## wurtzite ZnO with Na on 25% of the cation sites and Ga on 25% of the cation sites, stress-free, one quasi-random Zn24Na12Ga12O48 cell
PBEsol results
remark: the same calculation in HSE06 missed its lab check
computed band gap (counting any defect levels): 0.17 eV